DFT results

HfTi2B4 (Immm, No. 71), substitutional vanadium on the Ti site, 1 of 10 replaced by HSE06 -> density of states within about 0.4 eV of the Fermi level 0.216 states/eV per atom
SrNi6P2 (P4/mmm, No. 123), neutral V_P center, 36-atom host supercell by r2SCAN -> density of states within about 0.4 eV of the Fermi level 0.935 states/eV per atom, spin polarisation near the Fermi level -35.12 %, net spin moment of the cell 8.986 μB, largest spin moment on one atom 0.925 μB
ordered Mg0.5Zn0.5Ag (Fm-3m, No. 225), Au_Mg center, 1 of 8 replaced by HSE06 -> density of states within about 0.4 eV of the Fermi level 0.258 states/eV per atom
Cu2Ag3 (C2/m, No. 12) by GAM (remark: doubtful: the k-mesh, or the interpolation on it, may be too coarse) -> density of states within about 0.4 eV of the Fermi level 0.275 states/eV per atom
Co2NiAgAl4 (Cmmm, No. 65), neutral Ag_Al center, 32-atom host supercell by LDA -> density of states within about 0.4 eV of the Fermi level 0.477 states/eV per atom
TaSn2S4Se2 (P-3m1), Pb substituting for Sn, 1 in 8 by r²SCAN+rVV10 -> density of states within about 0.4 eV of the Fermi level 0.258 states/eV per atom
Ba2Ru7O18 (P-1, No. 2), Ge_O center (site 3 of 9), 1 of 18 replaced by r2SCAN -> density of states within about 0.4 eV of the Fermi level 0.560 states/eV per atom
NbW4AlN6 (P3m1, No. 156), neutral Al_W center (site 3 of 4), 48-atom host supercell by HSE06 -> density of states within about 0.4 eV of the Fermi level 0.412 states/eV per atom
UOS (P4/nmm, No. 129), Br_S center, 1 of 8 replaced by PBEsol+SOC (remark: doubtful) -> density of states within about 0.4 eV of the Fermi level 1.617 states/eV per atom
CrPt2Al (P4/mmm, No. 123), Ga_Al center, 25% Ga substitution by HSE06 -> density of states within about 0.4 eV of the Fermi level 0.344 states/eV per atom, spin polarisation near the Fermi level 34.56 %, net spin moment of the cell 16.94 μB, largest spin moment on one atom 3.747 μB
Ge2SbS3 (P-1), neutral S vacancy (next to 1 Ge and 2 Sb), 36-atom cell by rVV10 -> density of states within about 0.4 eV of the Fermi level 0.248 states/eV per atom
ScNiAl5 (P4/mmm, No. 123) by r2SCAN -> density of states within about 0.4 eV of the Fermi level 0.287 states/eV per atom
Bi2Pd (Pa-3, No. 205), Sn_Bi center, 1 of 16 replaced by HSE06 -> density of states within about 0.4 eV of the Fermi level 0.391 states/eV per atom
CaFe4Sb12 (Im-3, No. 204), Cd_Sb center, 1 of 24 replaced by LDA -> density of states within about 0.4 eV of the Fermi level 0.802 states/eV per atom
LaAl2Si2 (I4/mmm, No. 139), neutral V_La center, 45-atom host supercell by MN15-L -> density of states within about 0.4 eV of the Fermi level 0.388 states/eV per atom
A15 Nb3Au, La_Nb center, 4.17% La substitution by r²SCAN+SOC -> density of states within about 0.4 eV of the Fermi level 1.026 states/eV per atom
BaAlGe (P63/mmc, No. 194), neutral Ba_i center, 48-atom host supercell by PBEsol -> density of states within about 0.4 eV of the Fermi level 0.433 states/eV per atom
TaNb3Pt12 (Fmm2) by N12 -> density of states within about 0.4 eV of the Fermi level 0.587 states/eV per atom
V2GaSi3 (Fdd2, No. 43) by r2SCAN -> density of states within about 0.4 eV of the Fermi level 0.407 states/eV per atom
Na5Li3 (Im-3m), Hf substituting for Na (next to 8 Na), 1 in 20 by PBEsol -> density of states within about 0.4 eV of the Fermi level 0.571 states/eV per atom
TiPdNiAl (F-43m) by r2SCAN -> density of states within about 0.4 eV of the Fermi level 0.729 states/eV per atom
PdAu7Ag4 (P-1), neutral Au vacancy (site 3 of 4), 24-atom cell by WC -> density of states within about 0.4 eV of the Fermi level 0.291 states/eV per atom
MoVS3Se (P1, No. 1) by r²SCAN+D3(BJ) -> density of states within about 0.4 eV of the Fermi level 0.506 states/eV per atom
CsCl-type CoFe, Nb_Co center, 1 of 16 replaced by PBEsol -> density of states within about 0.4 eV of the Fermi level 0.939 states/eV per atom, spin polarisation near the Fermi level -57.51 %, net spin moment of the cell 66.9 μB, largest spin moment on one atom 2.721 μB